First-principles data

excess oxygen atom in a-W$_4$N, average over structural realizations, tunnelling omitted by r2SCAN + harmonic transition-state theory (remark: not checked against measurements; a site's energy may be too low, if the glass itself settled; a most stable site has a host atom moved to another place, and a lower one may have been missed; the glass itself settled at a site, which makes this unsure; a cell of the glass isn't fully settled; the settled glass's own saddles weren't calculated, which makes the barrier unsure; the search's rougher settings may have chosen the wrong site or path; for H in metallic glasses such barriers are mostly above the measured ones; a learned potential made the glass; may be off by several orders of magnitude) → log10 of the diffusion coefficient in m²/s at 25 °C -44.9, log10 of the diffusion coefficient in m²/s at 100 °C -37.2, log10 of the diffusion coefficient in m²/s at 400 °C -23.6
an extra B atom in amorphous WSi2, mean over cells, no tunneling by RPBE + harmonic transition-state theory on rescaled r2SCAN geometries and vibrations (remark: not checked against measurements; a site's energy may be too low, if the glass itself settled; the glass itself settled at a site, which makes this unsure; a most stable site has a host atom moved to another place, and a lower one may have been missed; for H in metallic glasses such barriers are mostly above the measured ones; a learned potential made the glass; may be off by several orders of magnitude) → log10 of the diffusion coefficient in m²/s at 25 °C -37.2, log10 of the diffusion coefficient in m²/s at 100 °C -31.1, log10 of the diffusion coefficient in m²/s at 400 °C -20.2
tetragonal Ru$_2$Al$_3$ intermetallic (No. 139), C diffusing interstitially, in the direction of most rapid transport, [001] by r2SCAN+rVV10 + harmonic transition-state theory on rescaled r2SCAN geometries and vibrations (remark: not checked against measurements) → log10 of the diffusion coefficient in m²/s at 100 °C -32.2, log10 of the diffusion coefficient in m²/s at 400 °C -20.3, log10 of the diffusion coefficient in m²/s at 800 °C -14.8, apparent activation energy of the diffusion coefficient at 400 °C 1.98 eV, common logarithm of the diffusion frequency factor D₀ in m²/s at 400 °C -5.5
tetragonal TiAlN$_2$ (titanium aluminum nitride) (No. 141), S diffusing interstitially, S on the N site with that atom kicked out in the ground state, along the fastest diffusion direction, in the (001) plane by r2SCAN+rVV10 + harmonic transition-state theory on rescaled r2SCAN geometries and vibrations (remark: not checked against measurements; the small cell strains the interstitial, raising its energy; the small cell strains the saddle, raising its energy; one saddle of the network is mostly a move of host atoms, with an assumed prefactor; a lower path may have been missed; most of the impurity would be trapped at vacancies, so a measured diffusivity would be lower) → log10 of the diffusion coefficient in m²/s at 100 °C -55.5, log10 of the diffusion coefficient in m²/s at 400 °C -33.9, log10 of the diffusion coefficient in m²/s at 800 °C -23.8, apparent activation energy of the diffusion coefficient at 400 °C 3.60 eV, common logarithm of the diffusion frequency factor D₀ in m²/s at 400 °C -7.0
tetragonal titanium trialuminide (No. 139), Ar diffusing interstitially, Ar sitting on an Al site, Al displaced, lowest-diffusivity direction, parallel to [001] by RPBE + harmonic transition-state theory on rescaled r2SCAN geometries and vibrations (remark: not checked against measurements; the lowest interstitial has a host atom off its site, which may take a high barrier to reach; in the undisturbed crystal it would dissolve less, bind to vacancies much more strongly and perhaps move faster; one saddle of the network is mostly a move of host atoms, with an assumed prefactor; most of the impurity would be trapped at vacancies, so a measured diffusivity would be lower; reaching this path from the most stable site may cost more) → log10 of the diffusion coefficient in m²/s at 100 °C -30.4, log10 of the diffusion coefficient in m²/s at 400 °C -20.0, log10 of the diffusion coefficient in m²/s at 800 °C -15.1, apparent activation energy of the diffusion coefficient at 400 °C 1.74 eV, common logarithm of the diffusion frequency factor D₀ in m²/s at 400 °C -7.0
trigonal Ni$_2$Al$_3$ intermetallic (No. 164), F diffusing interstitially, slowest direction, parallel to [001] by PBEsol + harmonic transition-state theory on rescaled r2SCAN geometries and vibrations (remark: not checked against measurements; the barrier within one plane is at rougher settings; one saddle of the network is mostly a move of host atoms, with an assumed prefactor; one hop wasn't confirmed by a DFT saddle, so a barrier may be higher; reaching this path from the most stable site may cost more) → log10 of the diffusion coefficient in m²/s at 100 °C -50.2, log10 of the diffusion coefficient in m²/s at 400 °C -30.3, log10 of the diffusion coefficient in m²/s at 800 °C -21.2, apparent activation energy of the diffusion coefficient at 400 °C 3.30 eV, common logarithm of the diffusion frequency factor D₀ in m²/s at 400 °C -5.6
trigonal ditantalum carbide (No. 164), Cl diffusing interstitially, Cl on the C site with that atom kicked out in the ground state, along the fastest diffusion direction, in the (001) plane by RPBE + harmonic transition-state theory on rescaled r2SCAN geometries and vibrations (remark: not checked against measurements; the lowest interstitial has a host atom off its site, which may take a high barrier to reach; in the undisturbed crystal it would dissolve less, bind to vacancies more strongly and perhaps move faster; one saddle of the network is mostly a move of host atoms, with an assumed prefactor; one hop wasn't confirmed by a DFT saddle, so a barrier may be higher; most of the impurity would be trapped at vacancies, so a measured diffusivity would be lower; reaching this path from the most stable site may cost more) → log10 of the diffusion coefficient in m²/s at 100 °C -37.1, log10 of the diffusion coefficient in m²/s at 400 °C -23.9, log10 of the diffusion coefficient in m²/s at 800 °C -17.8, apparent activation energy of the diffusion coefficient at 400 °C 2.19 eV, common logarithm of the diffusion frequency factor D₀ in m²/s at 400 °C -7.6
excess oxygen atom in a-Ti$_{38}$B$_{25}$N$_{37}$, average over structural realizations, tunnelling omitted by PBEsol + harmonic transition-state theory on rescaled r2SCAN geometries and vibrations (remark: not checked against measurements; a cell of the glass isn't fully settled; the settled glass's own saddles weren't calculated, which makes the barrier unsure; mostly host atoms move at a saddle, so the prefactor is poor; a most stable site has a host atom moved to another place, and a lower one may have been missed; a site's energy may be too low, if the glass itself settled; for H in metallic glasses such barriers are mostly above the measured ones; a learned potential made the glass; may be off by several orders of magnitude) → log10 of the diffusion coefficient in m²/s at 25 °C -62.1, log10 of the diffusion coefficient in m²/s at 100 °C -51.0, log10 of the diffusion coefficient in m²/s at 400 °C -31.3
hexagonal pentatitanium trisilicide (No. 193), Br diffusing interstitially, direction of minimum diffusivity, lying in the (001) plane by PBEsol + harmonic transition-state theory on rescaled r2SCAN geometries and vibrations (remark: not checked against measurements; one saddle of the network is mostly a move of host atoms, with an assumed prefactor) → log10 of the diffusion coefficient in m²/s at 100 °C -92.9, log10 of the diffusion coefficient in m²/s at 400 °C -53.8, log10 of the diffusion coefficient in m²/s at 800 °C -35.6, apparent activation energy of the diffusion coefficient at 400 °C 6.51 eV, common logarithm of the diffusion frequency factor D₀ in m²/s at 400 °C -5.1
cubic cobalt monosilicide (No. 198), P diffusing interstitially, stable configuration: substitutional P on the Si sublattice plus the ejected Si atom by r2SCAN+rVV10 + harmonic transition-state theory on rescaled r2SCAN geometries and vibrations (remark: not checked against measurements; the barrier for three-dimensional diffusion is at rougher settings; one hop wasn't confirmed by a DFT saddle, so a barrier may be higher; most of the impurity would be trapped at vacancies, so a measured diffusivity would be lower; reaching this path from the most stable site may cost more) → log10 of the diffusion coefficient in m²/s at 100 °C -18.5, log10 of the diffusion coefficient in m²/s at 400 °C -13.3, log10 of the diffusion coefficient in m²/s at 800 °C -11.0, apparent activation energy of the diffusion coefficient at 400 °C 0.84 eV, common logarithm of the diffusion frequency factor D₀ in m²/s at 400 °C -7.0
tetragonal ruthenia (No. 136), C diffusing interstitially, direction of minimum diffusivity, lying in the (001) plane by r2SCAN+rVV10 + harmonic transition-state theory on rescaled r2SCAN geometries and vibrations (remark: not checked against measurements; run without spin, though r2SCAN would give the crystal moments; one hop wasn't confirmed by a DFT saddle, so a barrier may be higher; most of the impurity would be trapped at vacancies, so a measured diffusivity would be lower) → log10 of the diffusion coefficient in m²/s at 100 °C -25.3, log10 of the diffusion coefficient in m²/s at 400 °C -17.0, log10 of the diffusion coefficient in m²/s at 800 °C -13.1, apparent activation energy of the diffusion coefficient at 400 °C 1.38 eV, common logarithm of the diffusion frequency factor D₀ in m²/s at 400 °C -6.7
excess carbon atom in a-Ru$_{37}$Ta$_{37}$N$_{26}$, average over structural realizations, tunnelling omitted by PBEsol + harmonic transition-state theory on rescaled r2SCAN geometries and vibrations (remark: not checked against measurements; an unconverged hop may be higher; a cell of the glass isn't fully settled; the settled glass's own saddles weren't calculated, which makes the barrier unsure; for H in metallic glasses such barriers are mostly above the measured ones; a learned potential made the glass; may be off by several orders of magnitude) → log10 of the diffusion coefficient in m²/s at 25 °C -41.2, log10 of the diffusion coefficient in m²/s at 100 °C -34.2, log10 of the diffusion coefficient in m²/s at 400 °C -21.8
hexagonal Ti$_2$AlC (titanium aluminum carbide) (No. 194), N diffusing interstitially, highest-D direction, (001) in-plane by r2SCAN+rVV10 + harmonic transition-state theory on rescaled r2SCAN geometries and vibrations (remark: not checked against measurements; most of the impurity would be trapped at vacancies, so a measured diffusivity would be lower; reaching this path from the most stable site may cost more) → log10 of the diffusion coefficient in m²/s at 100 °C -25.0, log10 of the diffusion coefficient in m²/s at 400 °C -16.3, log10 of the diffusion coefficient in m²/s at 800 °C -12.3, apparent activation energy of the diffusion coefficient at 400 °C 1.44 eV, common logarithm of the diffusion frequency factor D₀ in m²/s at 400 °C -5.5
hexagonal zirconium boride (No. 191), F diffusing interstitially, highest-D direction, (001) in-plane by r2SCAN+rVV10 + harmonic transition-state theory on rescaled r2SCAN geometries and vibrations (remark: not checked against measurements; most of the impurity would be trapped at vacancies, so a measured diffusivity would be lower) → log10 of the diffusion coefficient in m²/s at 100 °C -24.3, log10 of the diffusion coefficient in m²/s at 400 °C -16.3, log10 of the diffusion coefficient in m²/s at 800 °C -12.6, apparent activation energy of the diffusion coefficient at 400 °C 1.34 eV, common logarithm of the diffusion frequency factor D₀ in m²/s at 400 °C -6.3
hexagonal Ta$_2$AlC (tantalum aluminum carbide) (No. 194), N diffusing interstitially, highest-D direction, (001) in-plane by RPBE + harmonic transition-state theory on rescaled r2SCAN geometries and vibrations (remark: not checked against measurements; one saddle of the network is mostly a move of host atoms, with an assumed prefactor) → log10 of the diffusion coefficient in m²/s at 100 °C -39.7, log10 of the diffusion coefficient in m²/s at 400 °C -24.6, log10 of the diffusion coefficient in m²/s at 800 °C -17.6, apparent activation energy of the diffusion coefficient at 400 °C 2.51 eV, common logarithm of the diffusion frequency factor D₀ in m²/s at 400 °C -5.8
trigonal tantalum heminitride (No. 162), S diffusing interstitially, S sitting on an N site, N displaced, lowest-diffusivity direction, parallel to [001] by r2SCAN+rVV10 + harmonic transition-state theory on rescaled r2SCAN geometries and vibrations (remark: not checked against measurements; the lowest interstitial has a host atom off its site, which may take a high barrier to reach; in the undisturbed crystal it would dissolve less, bind to vacancies more strongly and perhaps move faster; one saddle of the network is mostly a move of host atoms, with an assumed prefactor; most of the impurity would be trapped at vacancies, so a measured diffusivity would be lower; reaching this path from the most stable site may cost more) → log10 of the diffusion coefficient in m²/s at 100 °C -48.8, log10 of the diffusion coefficient in m²/s at 400 °C -29.8, log10 of the diffusion coefficient in m²/s at 800 °C -21.1, apparent activation energy of the diffusion coefficient at 400 °C 3.14 eV, common logarithm of the diffusion frequency factor D₀ in m²/s at 400 °C -6.3
tetragonal tungsten silicide (No. 139), C diffusing interstitially, slowest direction, parallel to [001] by r2SCAN + harmonic transition-state theory (remark: not checked against measurements; most of the impurity would be trapped at vacancies, so a measured diffusivity would be lower) → log10 of the diffusion coefficient in m²/s at 100 °C -18.6, log10 of the diffusion coefficient in m²/s at 400 °C -13.1, log10 of the diffusion coefficient in m²/s at 800 °C -10.6, apparent activation energy of the diffusion coefficient at 400 °C 0.91 eV, common logarithm of the diffusion frequency factor D₀ in m²/s at 400 °C -6.3
tetragonal dititanium nitride (No. 136), I diffusing interstitially, direction of minimum diffusivity, lying in the (001) plane by RPBE + harmonic transition-state theory on rescaled r2SCAN geometries and vibrations (remark: not checked against measurements; the lowest interstitial has a host atom off its site, which may take a high barrier to reach; in the undisturbed crystal it would dissolve less, bind to vacancies more strongly and perhaps move faster; the small cell strains the interstitial, raising its energy; the small cell strains the saddle, raising its energy; one saddle of the network is mostly a move of host atoms, with an assumed prefactor; most of the impurity would be trapped at vacancies, so a measured diffusivity would be lower; reaching this path from the most stable site may cost more) → log10 of the diffusion coefficient in m²/s at 100 °C -32.1, log10 of the diffusion coefficient in m²/s at 400 °C -20.8, log10 of the diffusion coefficient in m²/s at 800 °C -15.6, apparent activation energy of the diffusion coefficient at 400 °C 1.87 eV, common logarithm of the diffusion frequency factor D₀ in m²/s at 400 °C -6.8
Ta (P42/mnm), C migration by the interstitial mechanism, in the slowest direction, nearly isotropic by r2SCAN + harmonic transition-state theory (remark: this method missed its lab check on diffusivities) → log10 of the diffusion coefficient in m²/s at 100 °C -20.0, log10 of the diffusion coefficient in m²/s at 400 °C -13.7, log10 of the diffusion coefficient in m²/s at 800 °C -10.9, apparent activation energy of the diffusion coefficient at 400 °C 1.01 eV, common logarithm of the diffusion frequency factor D₀ in m²/s at 400 °C -6.1
excess chlorine atom in a-Ru$_{80}$P$_{20}$, average over structural realizations, tunnelling omitted by RPBE + harmonic transition-state theory on rescaled r2SCAN geometries and vibrations (remark: not checked against measurements; a most stable site has a host atom moved to another place, and a lower one may have been missed; mostly host atoms move at a saddle, so the prefactor is poor; a site's energy may be too low, if the glass itself settled; for H in metallic glasses such barriers are mostly above the measured ones; a learned potential made the glass; may be off by several orders of magnitude) → log10 of the diffusion coefficient in m²/s at 25 °C -45.3, log10 of the diffusion coefficient in m²/s at 100 °C -37.6, log10 of the diffusion coefficient in m²/s at 400 °C -24.0
excess oxygen atom in a-Mo$_2$C, average over structural realizations, tunnelling omitted by RPBE + harmonic transition-state theory on rescaled r2SCAN geometries and vibrations (remark: not checked against measurements; a most stable site has a host atom moved to another place, and a lower one may have been missed; for H in metallic glasses such barriers are mostly above the measured ones; a learned potential made the glass; may be off by several orders of magnitude) → log10 of the diffusion coefficient in m²/s at 25 °C -46.3, log10 of the diffusion coefficient in m²/s at 100 °C -38.3
orthorhombic molybdenum mononitride (No. 62), Br diffusing interstitially, parallel to [010], the direction of highest diffusivity, at equilibrium Br replaces one N and pushes it off its site by PBEsol + harmonic transition-state theory on rescaled r2SCAN geometries and vibrations (remark: not checked against measurements; the small cell strains the interstitial, raising its energy; the small cell strains the saddle, raising its energy; the barrier along one axis is at rougher settings; one hop wasn't confirmed by a DFT saddle, so a barrier may be higher; a lower path may have been missed; most of the impurity would be trapped at vacancies, so a measured diffusivity would be lower) → log10 of the diffusion coefficient in m²/s at 100 °C -74.2, log10 of the diffusion coefficient in m²/s at 400 °C -44.3, log10 of the diffusion coefficient in m²/s at 800 °C -30.4, apparent activation energy of the diffusion coefficient at 400 °C 4.97 eV, common logarithm of the diffusion frequency factor D₀ in m²/s at 400 °C -7.1
WC (P-6m2), He migration by the interstitial mechanism, in the fastest direction, along [001] by r2SCAN + harmonic transition-state theory (remark: not checked against measurements) → log10 of the diffusion coefficient in m²/s at 100 °C -22.9, log10 of the diffusion coefficient in m²/s at 400 °C -15.5, log10 of the diffusion coefficient in m²/s at 800 °C -12.0, apparent activation energy of the diffusion coefficient at 400 °C 1.23 eV, common logarithm of the diffusion frequency factor D₀ in m²/s at 400 °C -6.3
excess carbon atom in a-W$_4$N, average over structural realizations, tunnelling omitted by r2SCAN + harmonic transition-state theory (remark: not checked against measurements; the glass itself settled at a site, which makes this unsure; a cell of the glass isn't fully settled; the settled glass's own saddles weren't calculated, which makes the barrier unsure; a most stable site has a host atom moved to another place, and a lower one may have been missed; for H in metallic glasses such barriers are mostly above the measured ones; a learned potential made the glass; may be off by several orders of magnitude) → log10 of the diffusion coefficient in m²/s at 25 °C -47.3, log10 of the diffusion coefficient in m²/s at 100 °C -39.1, log10 of the diffusion coefficient in m²/s at 400 °C -24.6